Calculated properties

compound & symmetry & case & method & remark & result \\
\hline
orthorhombic MoPt₂ & Immm & at 12 GPa & GGA-PBEsol & - & calculated band gap 0.00 eV \\
hexagonal V₄Al₂₃ & P6₃/mmc & - & r²SCAN+rVV10 & - & calculated band gap 0.00 eV \\
FeCo3Ni3 & P63/m & -3.6% biaxial strain in the (0001) plane, other dimensions held & GGA-PBEsol & - & magnetic moment 1.30 μB/atom \\
triclinic NaSbTe₂ & P1 & P1 ordering, 58% unlike pairs & LAK & doubtful: it includes the strain energy of another functional's geometry & energy relative to the C2/c order 22.85 meV/atom \\